{"compound": "largely disordered AgZn–a-Al2O3 interface, with 4.5 interfacial O atoms per nm²", "method": "r²SCAN", "remark": "a learned potential made the glass", "work function of the parted electrode [eV]": 4.961}